First-principles data

According to PET-OMat-S (machine-learned potential), InGa5N6 (Cm) (under biaxial strain of -2% in the (001) plane) has an energy relative to the unstrained cell of 9.792 meV/atom and a mean in-plane stress, positive in tension of -6.429 GPa.

According to PBE+D3, ordered ZnS0.5Te0.5 (R3m) (under biaxial strain of +1.6% in the (0001) plane) has a volume of 25 Å³/atom.